DFT results

[DFT (r2SCAN)] sodium tetrafluoroberyllate [No. 14]: electric field gradient Vzz at Be = 0.075 ×10²¹ V/m², Be-site field-gradient asymmetry parameter = 0.89, magnitude of the Be quadrupole coupling constant = 0.096 MHz, Be NQR frequency ν_NQR (highest line) = 0.054 MHz
[r²SCAN+rVV10 shifted to the HSE06 gap] C20H28Ag2N4O10S2 [No. 2]: direct-transition absorption onset at α = 1 × 10⁴ cm⁻¹ = 4.11 eV, calculated absorption edge offset above Eg = 0.44 eV, direct-transition absorption onset at α = 10 × 10⁴ cm⁻¹ = 4.99 eV, coefficient of direct absorption for 589 nm light = 0.00 per μm, theoretical maximum power conversion efficiency of a 0.5 μm thick solar cell from direct absorption = 0.0 %
[DFT (r2SCAN)] Ti6Bi2As [No. 189]: mean atomic volume = 19 A^3/atom
[DFT (r2SCAN)] W2Cu3Ga8 [No. 220]: formation energy from the elements = -0.1 eV atom⁻¹
[DFT (r2SCAN)] Mg3HfPt4 [Pmma] (remark: metallic, and in good metals electrons carry most of the heat): ratio of bulk modulus to shear modulus = 2.41, longitudinal wave velocity = 4.24 km/s, shear wave velocity = 2.19 km/s, mean sound velocity vm = 2.45 km/s, Debye temperature θD = 288 K, minimum lattice contribution to the thermal conductivity = 0.75 W/m-K
[DFT (r2SCAN)] MgAl5 [No. 187]: ε′(633 nm) = -56, optical dielectric constant (imaginary part, 633 nm) = 18
[DFT (r2SCAN)] Ca8Cu2Al [No. 12]: CIE 1976 lightness = 85, CIELAB a* = -3, b* = 6, C* = 7
[hybrid DFT (HSE06)] Ba2CaV2Si4O14 [No. 1]: calculated minimum direct band gap = 3.42 eV
[r²SCAN+rVV10] Sr2ZnSb2 [No. 36]: a-axis hole effective mass = 0.21 m_e, mh* along b = 0.63 m_e, c-axis hole effective mass = 0.83 m_e
[DFT (r2SCAN)] LaCuPF [No. 129]: bulk elastic modulus = 112 GPa
[hybrid DFT (HSE06)] MgCuP [No. 189]: calculated minimum direct band gap = 1.09 eV, calculated band gap in the presence of spin-orbit coupling = 0.20 eV, calculated spin-orbit-corrected direct band-gap energy = 1.09 eV
[r²SCAN+rVV10 shifted to the HSE06 gap] Ca4SiI4 [No. 12]: calculated absorption edge offset above Eg = 0.13 eV, direct-transition absorption onset at α = 10 × 10⁴ cm⁻¹ = 2.14 eV, coefficient of direct absorption for 589 nm light = 8.7 per μm, theoretical maximum power conversion efficiency of a 0.5 μm thick solar cell from direct absorption = 27.6 %